Calculated properties

| Crystal | Symmetry | System | Theory | ΔE_ads of S (HSE06-D4) [eV] |
|---|---|---|---|---|
| Sr₃GaN₃ (strontium gallium nitride) | P6₃/m | (0001)-oriented surface | the study of adsorption in HSE06+D4 (starting from r²SCAN+rVV10's structures) | -1.20 |
| Cu₃As (copper arsenide) | I4/mmm | (112)-oriented surface | the study of adsorption in HSE06+D4 (starting from r²SCAN's structures) | -1.16 |
| ε1-Cu3Ge | Pmmn | (010) surface | the study of adsorption in HSE06+D4 (starting from r²SCAN's structures) | -0.77 |